First-principles data

## SnPbGe₃Si₃ (No. 6)
PET-OMAD-S (machine-learned potential) results
lowest Γ-point phonon frequency excluding acoustic modes (imaginary reported as negative): 39.73 cm-1

## ordered Mg₀.₂₅Zn₀.₇₅Te (No. 115)
PBEsol+U results
mean atomic volume: 29.0 Å^3/atom

## AlBP2 (P-4m2), -1% uniaxial strain along [110]
r2SCAN results
cell length a: 3.476 Å
unit-cell parameter c: 5.221 Å
density: 2.626 g cm⁻³
average distance from each atom to its closest neighbor: 2.116 Å
min. Al–1NN distance: 2.308 Å
distance from aluminum to the furthest atom in its first coordination sphere: 2.308 Å

## LiHSe (R3m)
r2SCANh results
theoretical lowest direct band-gap energy E_dir: 3.952 eV

## Rb2CdF6 (Fm-3m)
PET-MAD-S 1.6 (machine-learned potential) results
lowest Γ-point phonon frequency excluding acoustic modes (imaginary reported as negative): 77.67 cm-1

## LaFeF₆ (No. 225), -0.8% biaxial strain in the (110) plane
PBEsol results
remark: without LO-TO splitting
highest phonon wavenumber at q = 0 (without LO–TO splitting): 602 cm-1

## Zr₂CB (No. 51)
rSCAN results
DOS within ~0.2 eV of E_F: 0.368 states/eV per atom

## FePt₂Ni (No. 123), +1% biaxial strain in the (001) plane
r2SCAN+rVV10 results
net magnetic moment μ: 1.29 μ_B/atom

## AcHgO₆I (No. 149), +3% biaxial strain in the (0001) plane, other dimensions held
r2SCAN+D3(BJ) results
lowest Γ-point phonon frequency excluding acoustic modes (imaginary reported as negative): 38.55 cm-1
one-third of the trace of the high-frequency dielectric tensor: 3.904
directionally averaged long-wavelength refractive index: 1.976

## NbMnFeSn (No. 216)
PET-OMat-S (machine-learned potential) results
Voigt–Reuss–Hill shear modulus: 95.23 GPa
Young's modulus E in the Hill approximation: 246.1 GPa
elastic stiffness constant C11: 323.4 GPa
elastic stiffness constant C12: 134.6 GPa
elastic stiffness constant C44: 95.75 GPa
Voigt-Reuss-Hill Poisson ratio ν_VRH: 0.292

## PbSiP₂ (No. 122)
PET-OMAD-S (machine-learned potential) results
formation enthalpy: -0.01 eV/atom

## Ba₂CaRuSe₆ (No. 87)
r2SCAN results
Debye temperature (elastic): 223.4 K